First-principles data

r2SCAN+rVV10 run on K₂MgSnS₄ in I4̄ finished: effective mass of electrons in the (001) plane = 0.46 m₀, me* along c = 0.49 m₀
r²SCAN run on Li₄OsTcO₆ in C2 finished: electron mass 2° off the a-axis = 8.8 m₀, electron effective mass me* along the b direction = 19 m₀
r2SCAN+U+rVV10 run on RbKMnBr4 in P21/m finished: electron m* at 15° relative to [101] = 0.44 m₀, [101̄]-direction electron mass = 0.45 m₀, electron effective mass me* along the b direction = 0.46 m₀
r2SCAN+rVV10 run on CsPbPSe₄ in Pnma finished: me* along c = 0.56 m₀, electron effective mass me* along the b direction = 0.58 m₀, electron effective mass along a = 11 m₀
r²SCAN run on TlSr₂ScO₅ in Ima2 finished: electron effective mass along a = 0.35 m₀, me* along c = 0.75 m₀, electron effective mass me* along the b direction = 0.80 m₀
r²SCAN run on Na₃LiPt₂O₆ in C2/m finished: electron effective mass me* along the b direction = 1.1 m₀, electron effective mass at 15° from the normal to the ab plane = 1.5 m₀, electron mass 15° off the a-axis = 2.4 m₀
r²SCAN run on BaY₂Si₂S₈ in Cc finished: electron effective mass me* along the b direction = 2.4 m₀, electron mass 10° off the a-axis = 5.0 m₀, electron effective mass at 10° from the normal to the ab plane = 9.5 m₀
r2SCAN+U run on Ni₅(SeO₃)₄Br₂ in P1̄ finished: [11̄0]-direction electron mass = 2.4 m₀, effective electron mass at 10° to the c direction = 44 m₀